We ran DFT (r2SCAN) on Sc4TiPt5 (space group P4/mmm) and found that its plasma energy ħω_p is 5.38 eV, its r.m.s. Fermi speed is 5.09 ×10⁵ m/s, its ρ·λ is 9.35 ×10⁻¹⁶ Ω m², its lowest free-carrier plasma energy is 3.55 eV, its ωp,max is 6.10 eV and its resistivity scaling figure of merit ρλ for the best axis is 7.63 ×10⁻¹⁶ Ω m².
When Co3IrSe8 (space group C2/m) is calculated with r²SCAN+rVV10, the real part of the relative permittivity at 633 nm is 2.7 and the imaginary part of the dielectric function at 633 nm is 16.
We ran DFT (r2SCAN) on Ca3Ru2Ge7 (space group Cmmm) and found that its principal EFG component Vzz at the Ru site is -4.13 ×10²¹ V/m², its EFG asymmetry parameter η at the Ru site is 0.27, its magnitude of the Ru quadrupole coupling constant is 46.0 MHz and its highest nuclear quadrupole resonance frequency of ruthenium is 13.6 MHz.
We ran r²SCAN+SOC on LiAcO2 (space group Cmcm) and found that its valence-band spin splitting is 0.00 meV, its coefficient α of the SOC-induced valence-band spin splitting is 0.00 eV Å, its spin-orbit-induced spin splitting in the conduction band is 0.00 meV and its k-linear conduction-band spin-splitting coefficient is 0.00 eV Å.